r2SCAN run on Y3AlF12 (No. 229) (remark: doubtful: the cell and its end members may not have kept one structure) finished: alloy formation enthalpy from the Pm-3m parent compounds YF3 and AlF3 = 65.75 meV atom⁻¹